## Hf5Ge3 in No. 193, lanthanum atom occupying a hafnium lattice site (8-fold site), 1 in 20
PBEsol results
remark: doubtful
substitution energy: 2.11 eV

## Cd3Mg3S2Se4 in No. 156, aluminum atom occupying a cadmium lattice site (next to 3 S and 1 Se), 1 in 12
r2SCAN+rVV10 results
remark: doubtful
substitution energy: 0.49 eV

## GaIn3As3Sb in No. 6, cadmium atom occupying an indium lattice site (next to 2 As and 2 Sb), 1 in 12
SevenNet-l3i5 (machine-learned potential) results
substitution energy: 0.04 eV

## ilmenite NbLiO3, selenium atom occupying an oxygen lattice site, 1 in 24
LDA results
remark: doubtful: it includes the strain energy of another functional's geometry
substitution energy: 4.86 eV